Computed values

When LaNiSi (space group I41md) is calculated with r2SCAN, the heat of formation is -0.73 eV/atom.
We ran r2SCAN on SiSe2 (space group I-4) and found that its heat of formation is -0.50 eV/atom. Experiment gives SiSe2 (phase not stated) a formation enthalpy of -177.6 kJ/mol (single crystal, 298.15 K, fluorine combustion calorimetry).
When BiCuTe2 (space group Pnma) is calculated with HSE06+D3, the heat of formation is -0.15 eV/atom. As measured, BiCuTe2 (phase not stated) has a formation enthalpy of -61.3 kJ/mol (298 K, EMF).
We ran r2SCAN on zircon-type ScAsO4 and found that its heat of formation is -2.47 eV/atom.